First-principles data

The reaction O-H* + Ru(EtCp)2 → O-Ru(EtCp)* + EtCpH (Ru(EtCp)2 = bis(ethylcyclopentadienyl)ruthenium) at a full inhibitor layer of (dimethylamino)trimethylsilane (bound by SiMe3(NMe2) + H* → SiC3H9* + C2H7N; 2.8 per nm²) on native cobalt oxide, modelled as wurtzite CoO(0001) with 5.7 bridging OH/nm² (1.40 nm² cell, gas at 10 Pa) was studied in transition-state theory on HSE06-D3(BJ)//r2SCAN+rVV10 (remark: not checked against measurements; from a constrained structure, not a true saddle; the final products' energy is unknown; with estimated vibrations), where its log10 of the net rate per site in s⁻¹, ignoring competing reactions (150 °C) equals -65.6, its log10 of the net rate per site in s⁻¹, ignoring competing reactions (250 °C) equals -53.3 and its log10 of the net rate per site in s⁻¹, ignoring competing reactions (350 °C) equals -44.9.
Within transition-state theory on r2SCAN+rVV10, HfCl4 adsorbed on a full inhibitor layer of benzenethiol (bound by PhSH → C6H5S* + ½ H2; 1.9 per nm²), less one molecule per cell, on bare ruthenium(0001) (1.57 nm² cell) (remark: not checked against measurements; with estimated vibrations) is found to have a Arrhenius activation energy of molecular desorption (250 °C) of 2.91 eV, a log10 of the prefactor of molecular desorption in s⁻¹ (250 °C) of 17.6, a log10 of the rate constant of molecular desorption in s⁻¹ (150 °C) of -17.1, a log10 of the rate constant of molecular desorption in s⁻¹ (250 °C) of -10.4 and a log10 of the rate constant of molecular desorption in s⁻¹ (350 °C) of -5.9.
Within r2SCAN+rVV10, the reaction [C5H4N]* + HfCp2Me2 → Me* + [C5H4N]Hf(C5H5)2Me* (HfCp2Me2 = bis(cyclopentadienyl)dimethylhafnium) at a full inhibitor layer of pyridine (bound by pyridine → C5H4N* + ½ H2; 4.7 per nm²) on bare copper(111) (1.48 nm² cell) (remark: not checked against measurements; from a constrained structure, not a true saddle) is found to have a transition-state energy (relative to the separated reactants) of 4.58 eV and an activation barrier (from the adsorbed state) of 5.20 eV.
The reaction Hf(NMe2)4 → Hf(NMe2)3* + NMe2* (Hf(NMe2)4 = tetrakis(dimethylamido)hafnium) at a full inhibitor layer of aniline (bound by aniline → C6H6N* + H*; 2.7 per nm²), less one molecule per cell, on bare NiSi(010), in the setting Pnma, whose b is the shortest axis (1.13 nm² cell) was studied in rev-vdW-DF2//r2SCAN+rVV10 (remark: not checked against measurements; an unconfirmed saddle; the slab has a lower form), where its transition-state energy (relative to the separated reactants) equals -0.17 eV, its activation barrier (from the adsorbed state) equals 0.82 eV and its shift of the transition-state energy by the inhibitor (inhibited less uninhibited surface, each at its best site) equals 1.86 eV.
Within HSE06-D3(BJ)//r2SCAN+rVV10, the reaction Ru(chd)(CO)2* + H2 → Ru(chd)(CO)(H2)* + CO (with further changes of bonds) on AlN(0001), with NH2 on three in four of the top Al atoms and NH3 on the rest, carrying the product of Ru(chd)(CO)3 → Ru(chd)(CO)2* + CO (1.00 nm² cell) (remark: not checked against measurements; a higher saddle may lie on the way; other bonds change too; the ligand could probably leave far faster unaided; the polar slab has an unscreened field; the reference surface relaxed to a lower form; the saddle may be that of another motion; the surface rearranged as it relaxed) is found to have a largest barrier from a minimum on the path itself of 2.32 eV.
The reaction Ru(C5H5)* + H2 → RuH* + CpH on amorphous WO3 with 4.1 OH per nm² (a model of tungsten's native oxide), carrying the product of O-H* + RuCp2 → O-Ru(C5H5)* + CpH (1.46 nm² cell, gas at 10 Pa) was studied in transition-state theory on optB88-vdW//r2SCAN+rVV10 (remark: not checked against measurements; one patch of a glass that a learned potential made; the precursor's own reaction is doubtful; with estimated vibrations), where its Arrhenius activation energy of the reaction from the adsorbed state (250 °C) equals 1.11 eV, its log10 of the rate constant of the reaction from the adsorbed state in s⁻¹ (250 °C) equals -0.9, its log10 of the reverse rate constant in s⁻¹ (250 °C) equals 5.9, its Arrhenius activation energy of desorption of the gaseous product (250 °C) equals 3.11 eV, its log10 of the rate constant of desorption of the gaseous product in s⁻¹ (250 °C) equals -11.7 and its log10 of the forward rate per site in s⁻¹, ignoring the reverse reaction (250 °C) equals -7.6.
The reaction Si(nPr)Cl3 → Si(nPr)Cl2* + Cl* (Si(nPr)Cl3 = trichloro(propyl)silane) on a-HfO<sub>2</sub> (6.7 OH/nm²) (1.19 nm² cell, gas at 10 Pa) was studied in transition-state theory on HSE06-D3(BJ)//r2SCAN+rVV10 (remark: r2SCAN+rVV10 missed its lab check on sticking probabilities; a lower path may exist; includes a rearrangement of the surface; one patch of a glass that a learned potential made; other bonds change too; the product can fall back, so it assumes a further step that takes 1 s; with estimated vibrations), where its log10 of the net rate per site in s⁻¹, ignoring competing reactions (150 °C) equals 4.1, its log10 of the net rate per site in s⁻¹, ignoring competing reactions (250 °C) equals 3.0, its log10 of the net rate per site in s⁻¹, ignoring competing reactions (350 °C) equals 0.3 and its log10 of the net rate per site in s⁻¹, ignoring competing reactions (450 °C) equals -1.8.
HfCl4 adsorbed on a full inhibitor layer of (3-aminopropyl)triethoxysilane (bound by APTES → SiC9H22NO3* + H*; 1.7 per nm²), less one molecule per cell, on a-Si<sub>3</sub>N<sub>4</sub> with an areal density of 4.3 per nm² for NH<sub>2</sub> and 4.3 per nm² for NH (1.16 nm² cell, gas at 10 Pa) was studied in transition-state theory on rev-vdW-DF2//r2SCAN+rVV10 (remark: not checked against measurements; one patch of a glass that a learned potential made; the slab has a lower form; with estimated vibrations), where its log10 of the equilibrium fractional coverage by the intact molecule, ignoring reactions (250 °C) equals 0.0.
The reaction HfCp(NMe2)3 → Hf(C5H5)(NMe2)2* + NMe2* (HfCp(NMe2)3 = (cyclopentadienyl)tris(dimethylamido)hafnium) at a full inhibitor layer of butanethiol (bound by BuSH → C4H9S* + ½ H2; 6.1 per nm²) on bare tungsten(110) (1.48 nm² cell) was studied in optB88-vdW//r2SCAN+rVV10 (remark: not checked against measurements; from a constrained structure, not a true saddle), where its transition-state energy (relative to the separated reactants) equals 8.80 eV, its activation barrier (from the adsorbed state) equals 9.53 eV and its shift of the transition-state energy by the inhibitor (inhibited less uninhibited surface, each at its best site) equals 11.04 eV.
Within HSE06-D3(BJ)//r2SCAN+rVV10, the reaction Ru(EtCp)* + H2 → RuH* + EtCpH on amorphous SiO<sub>2</sub> with 4.1 OH per nm² after the reaction O-H* + Ru(EtCp)(NC4H4) → O-Ru(EtCp)* + pyrrole (1.45 nm² cell) (remark: not checked against measurements; from a constrained structure, not a true saddle; one patch of a glass that a learned potential made; the precursor's own reaction is doubtful; the reference surface relaxed to a lower form; the slab has a lower form) is found to have a transition-state energy (relative to the separated reactants) of 0.72 eV.
The initial uptake of trihydrido(trimethylamine)aluminium with no inhibitor on clean TiN(100) slab versus an a-Si<sub>3</sub>N<sub>4</sub> slab with mixed termination (4.3 NH<sub>2</sub> + 4.3 NH per nm²) (precursor at 10 Pa) was studied in transition-state theory on rev-vdW-DF2//r2SCAN+rVV10 (no better than guessing on published processes) (remark: this method missed its lab check on sticking probabilities; first steps on ideal surfaces, not a film's selectivity; one patch of a glass that a learned potential made; the limits are for a further step that takes 1 s or no time; the slab has a lower form; this approach missed its lab check on selectivity; uptake on TiN(100) may be too high), where its lower limit of log10 of the uptake rate on TiN(100) over that on Si3N4 (350 °C) equals -2.3 and its upper limit of log10 of the uptake rate on TiN(100) over that on Si3N4 (350 °C) equals 0.1.
Within transition-state theory on optB88-vdW//r2SCAN+rVV10, the reaction RuCp2 → Ru(C5H5)* + C5H5* (RuCp2 = bis(cyclopentadienyl)ruthenium) on hydroxylated wurtzite ZnO(0001), with 5.6 bridging OH per nm² (1.08 nm² cell, gas at 10 Pa) (remark: r2SCAN+rVV10 missed its lab check on sticking probabilities; from a constrained structure, not a true saddle; the polar slab has an unscreened field; with estimated vibrations) is found to have a log10 of the rate constant of the reaction from the adsorbed state in s⁻¹ (250 °C) of -1.4.